First-principles data

Co diffusion along the coincidence interface of Cu(001) with TiN(001), 13:9 coincidence cell, rotation angle 33.7°, TiN strained by 1.5% and 1.5%; RPBE (remark: the same calculation in r2SCAN missed its lab check; an idealized interface; may depend on the cell's width); energy of the Co interstitial or interstitialcy above the most stable state of Co there 0.24 eV